{"compound": "PtBr2I2", "space_group": "P-1", "system": "neutral I on the Br site (site 1 of 2), relative to the pure elements, supercell of 30 atoms", "method": "DFT-LDA", "remark": "doubtful: it includes the strain energy of another functional's geometry", "defect formation energy [eV]": 0.04}
{"compound": "Nb2W5Mo5", "space_group": "C2/m", "system": "neutral Nb vacancy, relative to the pure elements, supercell of 36 atoms", "method": "HSE06 hybrid DFT", "remark": "doubtful: it includes the strain energy of another functional's geometry", "defect formation energy [eV]": 4.78}
{"compound": "UAsS", "space_group": "P4/nmm", "system": "neutral interstitial H atom, relative to the pure elements, supercell of 24 atoms", "method": "HSE06 hybrid DFT", "remark": "doubtful: it includes the strain energy of another functional's geometry", "defect formation energy [eV]": 0.92}
{"compound": "Ag12In6Sn", "space_group": "R-3", "system": "neutral In on the Ag site (10-fold site), relative to the pure elements, supercell of 38 atoms", "method": "r2SCAN+D3(BJ)", "defect formation energy [eV]": -0.15}
{"compound": "SrMgAl3", "space_group": "I-4m2", "system": "neutral Al vacancy (4-fold site), relative to the pure elements, supercell of 45 atoms", "method": "optB88-vdW", "remark": "doubtful: it includes the strain energy of another functional's geometry", "defect formation energy [eV]": 1.94}
{"compound": "LaPd6In", "space_group": "P4/mmm", "system": "neutral Pd vacancy (next to 2 In, 2 La and 8 Pd), relative to the pure elements, supercell of 32 atoms", "method": "DFT-LDA", "remark": "doubtful: it includes the strain energy of another functional's geometry", "defect formation energy [eV]": 1.45}
{"compound": "CaAgZn4", "space_group": "F-43m", "system": "neutral Zn vacancy, 24-atom cell, from the pure elements", "method": "LDA+SOC", "defect formation energy [eV]": 0.21}
{"compound": "SnSi7", "space_group": "P21/m", "system": "neutral interstitial Cu atom, Si-rich environment, 32 atoms per supercell", "method": "r2SCAN+SOC", "remark": "doubtful: it includes the strain energy of another functional's geometry", "defect formation energy [eV]": 1.51}
{"compound": "Sr3Ca4Zn", "space_group": "P4/mmm", "system": "neutral Ca on the Sr site (site 1 of 2), relative to the pure elements, supercell of 32 atoms", "method": "DFT (PBEsol)", "defect formation energy [eV]": -0.04}
{"compound": "Ca2NCl", "space_group": "P63/mmc", "system": "neutral Cl on the N site, relative to the pure elements, supercell of 32 atoms", "method": "r2SCAN meta-GGA", "remark": "doubtful", "defect formation energy [eV]": 1.41}
{"compound": "W2RuB2", "space_group": "P4/mbm", "system": "neutral Ru on the W site, relative to the pure elements, supercell of 30 atoms", "method": "LAK", "remark": "doubtful: it includes the strain energy of another functional's geometry", "defect formation energy [eV]": -0.20}
{"compound": "Sb4SSeTe4", "space_group": "R3m", "system": "neutral S on the Se site, relative to the pure elements, supercell of 40 atoms", "method": "PET-OMat-S+D3(BJ) (machine-learned potential)", "defect formation energy [eV]": -0.03}
{"compound": "CaBi", "space_group": "P4/mmm", "system": "neutral C interstitial, 32-atom cell, Bi-rich", "method": "r2SCAN+D3(BJ)-ATM+SOC", "remark": "doubtful: it includes the strain energy of another functional's geometry", "defect formation energy [eV]": 2.61}
{"compound": "WMo2SnS8", "space_group": "P3m1", "system": "neutral S vacancy (site 3 of 8), relative to the pure elements, supercell of 36 atoms", "method": "rVV10", "remark": "doubtful: a reported test of magnetic order or of stability may not show what is said of it", "defect formation energy [eV]": -1.18}
{"compound": "MgHgTe2", "space_group": "P-4m2", "system": "neutral Hg vacancy, relative to the pure elements, supercell of 32 atoms", "method": "DFT (PBEsol)", "remark": "doubtful", "defect formation energy [eV]": 1.99}
{"compound": "Zr2TaGe2", "space_group": "P4/mbm", "system": "neutral Ge on the Zr site, relative to the pure elements, supercell of 40 atoms", "method": "r2SCAN meta-GGA", "defect formation energy [eV]": 4.14}
{"compound": "Sr2Zn3SnGe4", "space_group": "P-4m2", "system": "neutral Ge on the Zn site (5-fold site), relative to the pure elements, supercell of 30 atoms", "method": "GAM", "remark": "doubtful: it includes the strain energy of another functional's geometry", "defect formation energy [eV]": 0.64}
{"compound": "Ga3Al2As4Sb", "space_group": "Cm", "system": "neutral Ga vacancy (site 3 of 3), relative to the pure elements, supercell of 30 atoms", "method": "r2SCAN+D4", "remark": "doubtful: it includes the strain energy of another functional's geometry", "defect formation energy [eV]": 3.02}
{"compound": "Ba2CuGa7", "space_group": "P4mm", "system": "neutral Ba interstitial, relative to the pure elements, supercell of 30 atoms", "method": "HSE06 hybrid DFT", "remark": "doubtful: it includes the strain energy of another functional's geometry", "defect formation energy [eV]": 4.32}
{"compound": "CaCo4P2", "space_group": "P42/mnm", "system": "neutral Co vacancy, relative to the pure elements, supercell of 28 atoms", "method": "DFT (PBEsol)", "defect formation energy [eV]": 1.69}
{"compound": "Pd8As2P", "space_group": "P-1", "system": "neutral Pd vacancy (11-fold site), relative to the pure elements, supercell of 33 atoms", "method": "PET-OMAD-S (machine-learned potential)", "defect formation energy [eV]": 0.50}
{"compound": "Ca3AuAl3Ge2", "space_group": "P31m", "system": "neutral interstitial B atom, relative to the pure elements, supercell of 27 atoms", "method": "r2SCAN meta-GGA", "defect formation energy [eV]": 2.04}
{"compound": "K2ScRuO6", "space_group": "Fm-3m", "system": "neutral Sc-on-Ru antisite, 40-atom cell, from the pure elements", "method": "HSE06 hybrid DFT", "remark": "doubtful: it includes the strain energy of another functional's geometry", "defect formation energy [eV]": -0.71}
{"compound": "Ag5InSn", "space_group": "P4/mmm", "system": "neutral Sn-on-Ag antisite (12-fold site), 28-atom cell, from the pure elements", "method": "r2SCAN meta-GGA", "remark": "doubtful", "defect formation energy [eV]": 0.63}
{"compound": "Ni3AgCu4", "space_group": "Pmm2", "system": "neutral Ni vacancy (next to 6 Cu and 6 Ni), relative to the pure elements, supercell of 32 atoms", "method": "PET-OMat-S (machine-learned potential)", "defect formation energy [eV]": 1.50}
{"compound": "SnGe3Si6", "space_group": "Imm2", "system": "neutral interstitial O atom, relative to the pure elements, supercell of 30 atoms", "method": "r2SCAN meta-GGA", "defect formation energy [eV]": -3.09}
{"compound": "CaIr2SiGe", "space_group": "P4/nmm", "system": "neutral Ge on the Si site, relative to the pure elements, supercell of 30 atoms", "method": "PET-OMAD-S (machine-learned potential)", "defect formation energy [eV]": 0.79}
{"compound": "Mo2RhPt", "space_group": "P4/mmm", "system": "neutral Mo on the Pt site, relative to the pure elements, supercell of 32 atoms", "method": "r2SCAN meta-GGA", "defect formation energy [eV]": 1.50}
{"compound": "ZrTi6VN4", "space_group": "Amm2", "system": "neutral N vacancy (next to 5 Ti and 1 V), relative to the pure elements, supercell of 24 atoms", "method": "DFT (PBEsol)", "defect formation energy [eV]": 4.72}
{"compound": "Ti4VO8", "space_group": "C2/m", "system": "neutral O vacancy (next to 2 Ti and 1 V), relative to the pure elements, supercell of 26 atoms", "method": "DFT (PBEsol)", "defect formation energy [eV]": 5.27}
{"compound": "LaYBC2", "space_group": "I4mm", "system": "neutral La vacancy, relative to the pure elements, supercell of 25 atoms", "method": "r2SCAN meta-GGA", "defect formation energy [eV]": 3.06}
{"compound": "SiGe", "space_group": "P3m1", "system": "neutral Ge-on-Si antisite, 36-atom cell, Si-rich", "method": "PET-OMat-S (machine-learned potential)", "defect formation energy [eV]": -0.06}